Simulation summary

| Crystal | Space group | Case | Functional | Remark | Result |
|---|---|---|---|---|---|
| gaseous Ga(NMe2)3 | - | name: tris(dimethylamido)gallium | ωB97M-V//ωB97X-D3(BJ) | - | N 2p character of the orbital vacated on vertical ionization 76 %; H 1s character of the orbital vacated on vertical ionization 18 %; RMS radius of the orbital vacated by vertical ionization 2.0 angstrom |
| bare amorphous HfO2 | - | etch step NF3(g) → 2 F (each on 1 Hf) + NF (on 1 O) (NF3 breaking its N-F bond), 1.19 nm² cell | r2SCAN+rVV10 | not checked against measurements; one patch of a glass that a learned potential made | reaction barrier with respect to the adsorbed reactant 0.05 eV; transition state energy with respect to the separated reactants -0.55 eV; reverse activation energy 4.50 eV; E_a,overall (largest rise from any state to a later one) 0.05 eV |
| TiSi₂ | Cmcm | oxygen interstitial (Oᵢ) | r2SCAN + defect scattering theory | not checked against measurements | isotropic average of the dilute-limit defect resistivity per at.% 40.4 μΩ cm per at.%; Δρ_0,a/c in the dilute limit 20.1 μΩ cm per at.%; dilute-limit defect resistivity per at.% for current along b 72.1 μΩ cm per at.%; dilute-limit defect resistivity per at.% for current along c 29.1 μΩ cm per at.% |
| (101) surface of α-cristobalite SiO₂ with a single-silanol density of 4.9 nm⁻² | - | ordered monolayer of the silanetriol C12H28O3Si (O-H* + R-Si(OH)3 → O-Si(OH)2R* + H2O, R = dodecyl) | optB88-vdW on rev-vdW-DF2 geometries | not checked against measurements; the silanes aren't cross-linked; a small difference, which magnifies errors | grafting energy per additional molecule between grafting densities of 2.45 and 4.90 nm⁻² (negative = favourable) -2.2 eV |
| W native oxide, modeled as a-WO₃ with 4.1 OH/nm² | - | reaction O-[C4H13NSi]* + MoO2Cl2 → O-MoOCl2(O[C4H13NSi])* at a full inhibitor layer of bis(dimethylamino)dimethylsilane (bound by SiMe2(NMe2)2 + 2 H* → SiC4H13N* + C2H7N; 2.0 per nm²), less one molecule per cell,, lateral cell area 1.46 nm², under 10 Pa of gas | transition-state theory on r2SCAN+rVV10 | not checked against measurements; one patch of a glass that a learned potential made; with estimated vibrations | log10 of the prefactor of the reaction from the adsorbed state in s⁻¹ at 400 °C 13.2; log10 of the surface reaction rate constant relative to the adsorbed state, k in s⁻¹, T = 400 °C -1.1 |
| atomic oxygen occupying a subsurface interstice of aluminum/rhodium-terminated RhAl(110) | - | 4 O* per cell, areal density 5.3 nm⁻², weakest-binding one moved to its minimum-energy site in the first 2.15 Å under the surface, other O* staying adsorbed | rev-vdW-DF2 | - | vertical offset of O above the highest atoms of the clean substrate -0.89 angstrom; minimum O–Al interatomic distance 1.83 angstrom; minimum O–Rh interatomic distance 2.25 angstrom; minimum separation between this O and the remaining O adatoms 2.73 angstrom; Bader charge on O -1.38 e |
| GaN | - | missing nitrogen atom adjacent to a substitutional magnesium impurity at the gallium site (VN–MgGa), most stable geometry for each charge state | r2SCAN | not checked against measurements | relaxation volume for q = +2, E_F at the VBM 12.3 Å³; relaxation volume for q = +2, E_F at the CBM 23.8 Å³; gradient of formation energy against tensile biaxial strain, (001) plane, charge +2, p-type limit (E_F at VBM) -303 meV/%; rate of change of the formation energy with uniaxial-stress tensile strain along [100], q = +2, Fermi energy at the valence band edge, lowest value over orientations -117 meV/%; strain coefficient of the formation energy (tension positive) for uniaxial loading along [100] with free lateral relaxation, most positive over orientations, charge +2, Fermi level at E_V -95 meV/% |
| gas-phase dissociative electron attachment e⁻ + GeH3(OiPr) → GeH3 + OiPr⁻ | - | - | ωB97M-V//ωB97X-D3(BJ) | not checked against measurements | reaction threshold energy from thermochemistry at 0 K 1.97 eV |
| the gas-phase reaction Ru(C2H5)Cp(CO)2 → RuHCp(CO)2 + C2H4 | - | - | optB88-vdW//PBE0-D3(BJ) | not checked against measurements | enthalpy change for the reaction at 298 K 65.0 kJ mol⁻¹ |
| Cu₂O(100) model of Cu native oxide with 5.6 bridging OH nm⁻² compared with amorphous SiO₂ with 4.1 OH nm⁻² | - | initial uptake of (benzene)(1,3-cyclohexadiene)ruthenium with no inhibitor, P_prec = 10 Pa | transition-state theory on optB88-vdW//r2SCAN+rVV10 (no better than guessing on published processes) | r2SCAN+rVV10 missed its lab check on sticking probabilities; first steps on ideal surfaces, not a film's selectivity; one patch of a glass that a learned potential made; the limits are for a further step that takes 1 s or no time; the slab has a lower form; this approach missed its lab check on selectivity; uptake on SiO2 may be too low; uptake on oxidised Cu is rough | lower-bound log₁₀ uptake-rate ratio, oxidised Cu/SiO₂, at 150 °C -11.1; lower-bound log₁₀ uptake-rate ratio, oxidised Cu/SiO₂, at 250 °C -9.3; lower-bound log₁₀ uptake-rate ratio, oxidised Cu/SiO₂, at 350 °C -7.7; upper limit of log10 of the uptake rate on oxidised Cu over that on SiO₂ at 150 °C -10.1; upper limit of log10 of the uptake rate on oxidised Cu over that on SiO₂ at 250 °C -5.3; upper limit of log10 of the uptake rate on oxidised Cu over that on SiO₂ at 350 °C -2.1 |
| Si(100) (2×1) reconstructed surface with every dimer atom capped by one H | - | tetrakis(ethylmethylamido)hafnium adsorbed, lateral cell area 1.18 nm², under 10 Pa of gas | transition-state theory on r2SCAN+rVV10 | not checked against measurements | base-10 logarithm of the equilibrium fractional coverage of the intact adsorbate at 250 °C, without reactions -8.8 |
| In-Ga-Zn oxide (amorphous, 2:1:3 metal atomic ratio) | - | Zn atom (bonded to 4 O; 3.48 Å from the defect) (the lower in coupling of 2 such) at an O vacancy (charge 0; the missing O was bonded to 2 In and 1 Zn; nearest metals Zn at 1.7 Å, In at 1.9 Å, In at 2.1 Å, In at 3.3 Å and Zn at 3.5 Å) | HSE06 on r2SCAN geometries | such values missed their lab check; a learned potential made the glass; it may ionize in a larger cell | ⁶⁷Zn NQCC (C_Q) -15.2 MHz |